First-principles data

crystal  symmetry  functional  result
C10H18N2O7  Pc  r2SCAN+rVV10  average C Bader charge 0.73 e; average H Bader charge 0.21 e; average O Bader charge -1.26 e; average N Bader charge -1.08 e
NaNdGa4Se8  Fddd  r2SCAN+rVV10  average Na Bader charge 0.88 e; average Nd Bader charge 1.93 e; average Ga Bader charge 1.08 e; average Se Bader charge -0.89 e
Hf6CO  C2/m  r²SCAN  average Hf Bader charge 0.69 e; average C Bader charge -2.60 e; average O Bader charge -1.55 e
VIr2Pd  Ama2  r²SCAN  average V Bader charge 1.37 e; average Ir Bader charge -0.53 e; average Pd Bader charge -0.30 e
AgCuCd2F8  P-1  r2SCAN+U  average Ag Bader charge 1.28 e; average Cu Bader charge 1.42 e; average Cd Bader charge 1.54 e; average F Bader charge -0.72 e
TiTa4Nb3  Pmmm  r²SCAN  average Ti Bader charge 0.99 e; average Ta Bader charge -0.26 e; average Nb Bader charge 0.02 e
antimony trisulfate  P21/c  r²SCAN  average Sb Bader charge 2.19 e; average S Bader charge 4.07 e; average O Bader charge -1.38 e
CoOs(NH3)6(SCN)6  P-1  r2SCAN+rVV10  average Co Bader charge 1.31 e; average Os Bader charge 0.87 e; average C Bader charge 0.60 e; average N Bader charge -1.25 e; average H Bader charge 0.44 e; average S Bader charge 0.21 e